First-principles data

[r²SCAN+U] K2UF6 (space group P-62m), at 300 K: cubic forces at classical thermal displacements percent of harmonic = 20, four phonon percent of heat carrying phonons scattering = 15, tunnelling percent of conductivity = 13
[PBEsol + spin-orbit coupling] distorted 1T-NbTe2: resistivity at 300 K = 97.0 μΩ cm [experiment: resistivity 260 μΩ cm (ceramic, 300 K, sintered bar)]
[r2SCAN] Mn3Ni (space group P63/mmc): rms displacement along one axis at 298 K (Mn) = 0.077 Å, rms displacement along one axis at 298 K (Ni) = 0.075 Å
[r2SCAN] Mo2CaSrO8 (space group #119): largest shear thickness coupling k2 = 0.2 %, largest clamped film e31f = 0.08 C/m², largest harvesting figure = 0.1 GPa